We ran r2SCAN+rVV10 on the (100) facet of In5MgNi6 (C2/m) (6.5 Å slab) and found that its workfunction is 4.6 eV.

When the (11-20) facet of CoP2W (P6_3/mmc) (4.9 Å slab) is calculated with DFT (r2SCAN), the workfunction is 4.9 eV.

We ran r2SCAN+rVV10 on the (11-20) facet of Ga2NiRh3 (P-3m1) (6.3 Å slab) and found that its workfunction is 4.8 eV.

When the (111) surface of TbTl3 (Pm-3m) (5.4 Å film) is calculated with DFT (r2SCAN) (remark: not the ground state), the workfunction is 3.4 eV.

When the (11-20) facet of Au2BaGa2Hf (P-6m2) (8.9 Å slab) is calculated with vdW-DF3-opt1, the workfunction is 3.7 eV.

We ran HISS+SOC on the (110) facet of HfMgNiZn (F-43m) (11.1 Å slab) and found that its workfunction is 4.0 eV.

We ran WC on the (100) facet of Pt5Sc2Zn (Pbam) (5.6 Å slab) and found that its workfunction is 3.8 eV.

When the (110) surface of Pb6S5 (C2/m) (17.6 Å film) is calculated with HSE03, the workfunction is 3.0 eV.

When a (0001) film of AuCu2Sn4 (about 9 Å thick (on the ordered crystal's own axes), with Pb for the outermost Sn) is calculated with HSEsol, the workfunction is 4.0 eV.

We ran SG4 on the (10-11) facet of Au2Pd (R-3m) (3.7 Å slab) and found that its workfunction is 5.0 eV.

When the (0001) facet of Al2Ga2Rh3 (R-3m) (20.2 Å slab) is calculated with DFT-LDA, the workfunction is 4.8 eV.

We ran DFT (PBEsol) on a (100) thin film of CNbTi2 (about 10 Å thick, orientation given in the ordered crystal's axes, with aluminum in place of the outermost titanium) and found that its workfunction is 4.4 eV.

We ran hybrid DFT (HSE06) on the (101) facet of Ge3Hf4Mo (I4/mcm) (11.7 Å slab) and found that its workfunction is 3.8 eV.

When a (110) thin film of HgSb2 (thickness ~10 Å, P replacing the outermost Sb atoms) is calculated with DFT (PBEsol), the workfunction is 4.8 eV.

We ran DFT (PBEsol) on the (10-10) facet of InLa3Mg3Pd2 (P-62m) (19.6 Å slab) and found that its workfunction is 2.9 eV.

We ran DFT (r2SCAN) on the (100) facet of AuLaN (P4/nmm) (5.5 Å slab) and found that its workfunction is 3.0 eV.